Calculated properties

- Ca4ScNb3N8 [R-3m]: HSE06 hybrid DFT calculated band gap Eg 0.0 eV
- Li4PaSe4 [C2/m]: r2SCAN shifted to the HSE06 gap n(589 nm) at 27° from the a axis 2.00, refractive index at 589 nm at 62° to the c axis 2.10, b-axis refractive index at 589 nm 2.12
- Na3Rh2VSe6 [C2/m]: r2SCAN meta-GGA conduction-band effective mass normal to the (001) plane 1.7 m_e, electron m* (∥ b) 3.7 m_e, conduction-band effective mass along a 3.9 m_e
- CaPtSi [Pnma]: r2SCAN meta-GGA width of the photon-energy range with hyperbolic dispersion 0.00 eV, mean ε2 over 800–2500 nm (interband only, no Drude term) 34
- Rb2LiAlF6 [R-3m]: r2SCAN meta-GGA number of 4p electrons per rubidium atom in filled states 5.9, centre of gravity of the occupied Rb 4p states with respect to the top of the valence band -6.45 eV, number of 3p electrons per aluminum atom in filled states 0.5, centre of gravity of the occupied Al 3p states with respect to the top of the valence band -2.80 eV, number of 2p electrons per fluorine atom in filled states 5.8, centre of gravity of the occupied F 2p states with respect to the top of the valence band -1.32 eV
- Tl3OsCl7 [Cm]: r2SCAN+rVV10 shifted to the HSE06 gap calculated absorption onset relative to the band gap 0.11 eV, energy at which direct absorption first reaches 10 per micrometre 2.26 eV, direct-transition absorption coefficient α(589 nm) 0.60 per μm, ideal solar cell efficiency η (thickness L = 0.5 μm, direct absorption) 25.1 %
- Ba2Au3ZnBi4 [P-4m2]: r2SCAN+rVV10 average Bader volume of Ba 28.8 Å^3, average Bader volume of Au 28.3 Å^3, average Bader volume of Zn 19.8 Å^3, average Bader volume of Bi 30.6 Å^3
- Mg2PdZn2 [C2/c]: r2SCAN meta-GGA number of 4d electrons per palladium atom in filled states 9.6, mean energy of the filled palladium 4d states measured from the Fermi level -3.32 eV, number of 3d electrons per zinc atom in filled states 10, mean energy of the filled zinc 3d states measured from the Fermi level -7.59 eV
- CaLaNiFeO6 [Pc]: r2SCAN+U 46 component of the elastic stiffness tensor in Voigt notation 1.4 GPa
- Ra3Yb4O9 [R32]: r2SCAN meta-GGA m*_DOS (electrons) 16 m_e, CB effective density of states at 300 K 1.6e+21 per cm³, energy separation to the next conduction band of the same spin 0.00 eV, energy distance to the bottom of the conduction band of opposite spin 2.32 eV, mh* 3.6 m_e, hole density-of-states effective mass 2.1 m_e
- Ca2Ag7Al12 [P-6]: r2SCAN meta-GGA ρ × λ (worst axis) 28.9 ×10⁻¹⁶ Ω m²
- HfVCr [Imma]: r2SCAN meta-GGA number of 5d electrons per hafnium atom in filled states 3.1, mean energy of the filled hafnium 5d states measured from the Fermi level -1.39 eV, number of 3d electrons per vanadium atom in filled states 3.9, mean energy of the filled vanadium 3d states measured from the Fermi level -1.17 eV, number of 3d electrons per chromium atom in filled states 5.1, mean energy of the filled chromium 3d states measured from the Fermi level -1.68 eV